Formula	System	Method	Remark	Zero-point correction to the barrier [eV]	Rate prefactor (300 °C) [s⁻¹]
inward diffusion of O at the Si-terminated hexagonal MoSi2(10-11) surface	the most weakly bound atom of an adsorbed layer of 5.6 O atoms/nm² (4 per cell), with the others left on the surface, from its most stable site on the surface to that up to 2.15 Å deep	rev-vdW-DF2	not checked against measurements; rough, as the saddle is mainly a motion of other atoms; the saddle leads to a state with a displaced host atom	-0.04	9.3e+12
outward migration of oxygen at the Rh(211) stepped surface	O_sub → O_ads between lowest-energy sites, starting depth ≤ 2.15 Å, weakest-bound of 7 adatoms per cell (9.9 nm⁻²), the rest coadsorbed	rev-vdW-DF2	not checked against measurements; metastable, as a structure with another adatom moved lies lower; rough, as the saddle is mainly a motion of other atoms; the saddle leads to a state with another adatom moved	-0.03	8e+12
inward diffusion of F at the Ni/Si-terminated NiSi(010) surface	axes b < a < c, the most weakly bound atom of an adsorbed layer of 5.2 F atoms/nm² (3 per cell), with the others left on the surface, from its most stable site on the surface to that up to 2.15 Å deep	rev-vdW-DF2	not checked against measurements; rough, as the saddle is mainly a motion of other atoms; the saddle leads to a state with a displaced host atom	-0.01	2.3e+12